Cr on Zr's site in HfZrO4 (Cmmm) was studied in DD-RSH-CAM, where its distance between Cr and its nearest neighbor O in the +2 charge state equals 1.96 Å, its distance of the Cr atom from the lattice site, charge +2 equals 0.11 Å, its distance between Cr and its nearest neighbor O in the -1 charge state equals 2.04 Å, its distance of the Cr atom from the lattice site, charge -1 equals 0.01 Å, its distance between Cr and its nearest neighbor O in the -2 charge state equals 2.15 Å and its distance of the Cr atom from the lattice site, charge -2 equals 0.00 Å.

Within DD-RSH-CAM, a chromium dopant on a zinc site in ordered Mg0.5Zn0.5O (Pmc21) (ordered alloy) is found to have a distance between Cr and its nearest neighbor O in the +2 charge state of 1.77 Å, a distance of the Cr atom from the lattice site, charge +2 of 0.01 Å, a distance between Cr and its nearest neighbor O in the +1 charge state of 1.89 Å, a distance of the Cr atom from the lattice site, charge +1 of 0.07 Å, a distance between Cr and its nearest neighbor O in the 0 charge state of 2.01 Å and a distance of the Cr atom from the lattice site, charge 0 of 0.10 Å.